Calculated properties

Calculations on a neutral Cl_Pd center in monoclinic PdSe₆Cl₂ [#14] (36-atom cell, μ_i = μ_i(pure element)) with r²SCAN+rVV10 yield an E_f of 2.01 eV.
Calculations on a neutral As vacancy in Al4AsSb3 [I-42m] (32-atom cell, from the pure elements) with optB86b-vdW (remark: doubtful: it includes the strain energy of another functional's geometry) yield an E_f of 3.55 eV.